Simulation summary

crystal & system & method & remark & charge state at the electrode's Fermi level [e] & number of Bader electrons that the electrode gains from the defect & length of the Cl atom's shortest bond, to Hf [Å] & Bader charge of the Cl atom [e] \\
\hline
Cl-for-O substitution in a monoclinic HfO₂(010) stack with TiN(001) electrodes on both sides & N = 9.4×10¹³ cm⁻², m-HfO₂ site coordinated to 3 Hf, 10.3 Å from the electrode's outermost plane at interface 1 & HSE06 & one site in one model & 1 & 0.47 & 2.39 & -0.69 \\